First-principles data

Compound; Space group; Theory; Result
ordered MgTe0.75Se0.25; P-4m2, No. 115; r²SCAN+rVV10; "rms displacement at 298 K (Mg, c) 0.138 Å; rms displacement at 298 K (Mg, perpendicular to c) 0.135 Å; rms displacement at 298 K (Te, c) 0.128 Å; rms displacement at 298 K (Te, perpendicular to c) 0.126 Å; rms displacement at 298 K (Se, c) 0.128 Å; rms displacement at 298 K (Se, perpendicular to c) 0.117 Å"
LiMoO6P; P21/c, No. 14; DFT-r2SCAN; "rms displacement at 298 K (P, a) 0.063 Å; rms displacement at 298 K (P, b) 0.080 Å; rms displacement at 298 K (P, c) 0.073 Å; rms displacement at 298 K (O, a) 0.102 Å; rms displacement at 298 K (O, b) 0.100 Å; rms displacement at 298 K (O, c) 0.099 Å"
NaLi2LaP2; P-3m1; DFT-r2SCAN; "rms displacement at 298 K (Na, c) 0.115 Å; rms displacement at 298 K (Na, perpendicular to c) 0.122 Å; rms displacement at 298 K (Li, c) 0.152 Å; rms displacement at 298 K (Li, perpendicular to c) 0.112 Å; rms displacement at 298 K (La, c) 0.084 Å; rms displacement at 298 K (La, perpendicular to c) 0.083 Å"
Ag4CsCl7; Immm, No. 71; r²SCAN+rVV10; "rms displacement at 298 K (Cl, a) 0.163 Å; rms displacement at 298 K (Cl, b) 0.172 Å; rms displacement at 298 K (Cl, c) 0.150 Å"
TiLi2Cs2O4; P-1, No. 2; DFT-r2SCAN; "rms displacement at 298 K (Cs, a) 0.132 Å; rms displacement at 298 K (Cs, b) 0.133 Å; rms displacement at 298 K (Cs, c) 0.145 Å; rms displacement at 298 K (Li, a) 0.122 Å; rms displacement at 298 K (Li, b) 0.118 Å; rms displacement at 298 K (Li, c) 0.131 Å"
CuLa4O7; C2/m, No. 12; DFT-r2SCAN; "rms displacement at 298 K (La, a) 0.069 Å; rms displacement at 298 K (La, b) 0.071 Å; rms displacement at 298 K (La, c) 0.073 Å; rms displacement at 298 K (Cu, a) 0.068 Å; rms displacement at 298 K (Cu, b) 0.069 Å; rms displacement at 298 K (Cu, c) 0.075 Å"
CaB4S7; Pmn21, No. 31; DFT-r2SCAN; "rms displacement at 298 K (Ca, a) 0.140 Å; rms displacement at 298 K (Ca, b) 0.130 Å; rms displacement at 298 K (Ca, c) 0.172 Å; rms displacement at 298 K (B, a) 0.078 Å; rms displacement at 298 K (B, b) 0.078 Å; rms displacement at 298 K (B, c) 0.077 Å"
NASICON-type RbHf2P3O12; -; DFT-r2SCAN; "rms displacement at 298 K (O, c) 0.106 Å; rms displacement at 298 K (O, perpendicular to c) 0.113 Å"
silver aluminium oxide; Pna21, No. 33; DFT-r2SCAN; "rms displacement at 298 K (O, a) 0.103 Å; rms displacement at 298 K (O, b) 0.093 Å; rms displacement at 298 K (O, c) 0.099 Å"
Pu2CdMgO8; Cmmm, No. 65; DFT-r2SCAN; "rms displacement at 298 K (Pu, a) 0.060 Å; rms displacement at 298 K (Pu, b) 0.075 Å; rms displacement at 298 K (Pu, c) 0.050 Å; rms displacement at 298 K (O, a) 0.092 Å; rms displacement at 298 K (O, b) 0.100 Å; rms displacement at 298 K (O, c) 0.086 Å"
V4BaO9; P2/c, No. 13; r²SCAN+U; "rms displacement at 298 K (O, a) 0.088 Å; rms displacement at 298 K (O, b) 0.082 Å; rms displacement at 298 K (O, c) 0.087 Å"
Lu2Cu2O5; Pna21; DFT-r2SCAN; "rms displacement at 298 K (Lu, a) 0.071 Å; rms displacement at 298 K (Lu, b) 0.064 Å; rms displacement at 298 K (Lu, c) 0.072 Å; rms displacement at 298 K (Cu, a) 0.069 Å; rms displacement at 298 K (Cu, b) 0.095 Å; rms displacement at 298 K (Cu, c) 0.069 Å"
NbAg3Te2S2; Cmm2, No. 35; r²SCAN+rVV10; "rms displacement at 298 K (Ag, a) 0.161 Å; rms displacement at 298 K (Ag, b) 0.169 Å; rms displacement at 298 K (Ag, c) 0.170 Å; rms displacement at 298 K (Nb, a) 0.100 Å; rms displacement at 298 K (Nb, b) 0.104 Å; rms displacement at 298 K (Nb, c) 0.109 Å"
Ag2Sr2TeSeF2; P4mm, No. 99; DFT-r2SCAN; "rms displacement at 298 K (Ag, c) 0.143 Å; rms displacement at 298 K (Ag, perpendicular to c) 0.150 Å; rms displacement at 298 K (Sr, c) 0.110 Å; rms displacement at 298 K (Sr, perpendicular to c) 0.096 Å; rms displacement at 298 K (Te, c) 0.107 Å; rms displacement at 298 K (Te, perpendicular to c) 0.101 Å"
Na2K4SbAs; P-6m2, No. 187; r²SCAN+rVV10; "rms displacement at 298 K (K, c) 0.154 Å; rms displacement at 298 K (K, perpendicular to c) 0.179 Å; rms displacement at 298 K (Na, c) 0.204 Å; rms displacement at 298 K (Na, perpendicular to c) 0.153 Å; rms displacement at 298 K (Sb, c) 0.136 Å; rms displacement at 298 K (Sb, perpendicular to c) 0.119 Å"
olivine-type Mg2SiSe4; -; DFT-r2SCAN; "rms displacement at 298 K (Mg, a) 0.118 Å; rms displacement at 298 K (Mg, b) 0.120 Å; rms displacement at 298 K (Mg, c) 0.114 Å; rms displacement at 298 K (Si, a) 0.095 Å; rms displacement at 298 K (Si, b) 0.097 Å; rms displacement at 298 K (Si, c) 0.082 Å"
ZrCe2Ca3N6; C2/m, No. 12; DFT-r2SCAN; "rms displacement at 298 K (Zr, a) 0.062 Å; rms displacement at 298 K (Zr, b) 0.063 Å; rms displacement at 298 K (Zr, c) 0.071 Å; rms displacement at 298 K (N, a) 0.081 Å; rms displacement at 298 K (N, b) 0.081 Å; rms displacement at 298 K (N, c) 0.077 Å"
Cu2MgP2O8; P1, No. 1; DFT-r2SCAN; "rms displacement at 298 K (P, a) 0.066 Å; rms displacement at 298 K (P, b) 0.071 Å; rms displacement at 298 K (P, c) 0.066 Å; rms displacement at 298 K (O, a) 0.086 Å; rms displacement at 298 K (O, b) 0.089 Å; rms displacement at 298 K (O, c) 0.088 Å"
YBaTe2F; P4/mmm, No. 123; r²SCAN+rVV10; "rms displacement at 298 K (Ba, c) 0.119 Å; rms displacement at 298 K (Ba, perpendicular to c) 0.153 Å; rms displacement at 298 K (Y, c) 0.079 Å; rms displacement at 298 K (Y, perpendicular to c) 0.091 Å; rms displacement at 298 K (Te, c) 0.141 Å; rms displacement at 298 K (Te, perpendicular to c) 0.109 Å"
NbBa3As3O; Pnma, No. 62; r²SCAN+rVV10; "rms displacement at 298 K (Ba, a) 0.108 Å; rms displacement at 298 K (Ba, b) 0.113 Å; rms displacement at 298 K (Ba, c) 0.113 Å; rms displacement at 298 K (Nb, a) 0.085 Å; rms displacement at 298 K (Nb, b) 0.096 Å; rms displacement at 298 K (Nb, c) 0.091 Å"
terbium disulfide; P21/c, No. 14; DFT-r2SCAN; "rms displacement at 298 K (Tb, a) 0.083 Å; rms displacement at 298 K (Tb, b) 0.079 Å; rms displacement at 298 K (Tb, c) 0.081 Å; rms displacement at 298 K (S, a) 0.082 Å; rms displacement at 298 K (S, b) 0.088 Å; rms displacement at 298 K (S, c) 0.084 Å"
BaYAgTe2S; Cmcm; r²SCAN+rVV10; "rms displacement at 298 K (S, a) 0.094 Å; rms displacement at 298 K (S, b) 0.108 Å; rms displacement at 298 K (S, c) 0.096 Å"
CaGe(PO4)2; C2/c; DFT-r2SCAN; "rms displacement at 298 K (P, a) 0.068 Å; rms displacement at 298 K (P, b) 0.056 Å; rms displacement at 298 K (P, c) 0.063 Å; rms displacement at 298 K (O, a) 0.082 Å; rms displacement at 298 K (O, b) 0.082 Å; rms displacement at 298 K (O, c) 0.084 Å"
barium indium oxide; Pmm2, No. 25; DFT-r2SCAN; "rms displacement at 298 K (Ba, a) 0.084 Å; rms displacement at 298 K (Ba, b) 0.078 Å; rms displacement at 298 K (Ba, c) 0.097 Å; rms displacement at 298 K (In, a) 0.070 Å; rms displacement at 298 K (In, b) 0.090 Å; rms displacement at 298 K (In, c) 0.085 Å"
ordered Mg0.75Zn0.25O; P4/mmm, No. 123; DFT-r2SCAN; "rms displacement at 298 K (Mg, c) 0.065 Å; rms displacement at 298 K (Mg, perpendicular to c) 0.065 Å; rms displacement at 298 K (Zn, c) 0.068 Å; rms displacement at 298 K (Zn, perpendicular to c) 0.067 Å; rms displacement at 298 K (O, c) 0.065 Å; rms displacement at 298 K (O, perpendicular to c) 0.066 Å"
FeCsS2; Immm, No. 71; r²SCAN+rVV10; "rms displacement at 298 K (S, a) 0.131 Å; rms displacement at 298 K (S, b) 0.153 Å; rms displacement at 298 K (S, c) 0.185 Å"
CaP6N12H4; Cmce, No. 64; DFT-r2SCAN; "rms displacement at 298 K (Ca, a) 0.086 Å; rms displacement at 298 K (Ca, b) 0.087 Å; rms displacement at 298 K (Ca, c) 0.079 Å; rms displacement at 298 K (P, a) 0.063 Å; rms displacement at 298 K (P, b) 0.055 Å; rms displacement at 298 K (P, c) 0.062 Å"
Ti7Ca2O16; R-3, No. 148; DFT-r2SCAN; "rms displacement at 298 K (Ca, c) 0.071 Å; rms displacement at 298 K (Ca, perpendicular to c) 0.076 Å; rms displacement at 298 K (Ti, c) 0.067 Å; rms displacement at 298 K (Ti, perpendicular to c) 0.066 Å; rms displacement at 298 K (O, c) 0.071 Å; rms displacement at 298 K (O, perpendicular to c) 0.073 Å"
ordered CrSe0.5S1.5; P3m1, No. 156; r²SCAN+rVV10; "rms displacement at 298 K (Cr, c) 0.096 Å; rms displacement at 298 K (Cr, perpendicular to c) 0.073 Å; rms displacement at 298 K (Se, c) 0.097 Å; rms displacement at 298 K (Se, perpendicular to c) 0.084 Å; rms displacement at 298 K (S, c) 0.096 Å; rms displacement at 298 K (S, perpendicular to c) 0.084 Å"
Be(OH)2; P212121; DFT-r2SCAN; "rms displacement at 298 K (H, a) 0.135 Å; rms displacement at 298 K (H, b) 0.135 Å; rms displacement at 298 K (H, c) 0.163 Å"
BiK3O4; P-1, No. 2; DFT-r2SCAN; "rms displacement at 298 K (O, a) 0.120 Å; rms displacement at 298 K (O, b) 0.134 Å; rms displacement at 298 K (O, c) 0.153 Å"
NiZnCaF6; P42nm, No. 102; r²SCAN+U; "rms displacement at 298 K (F, c) 0.100 Å; rms displacement at 298 K (F, perpendicular to c) 0.124 Å"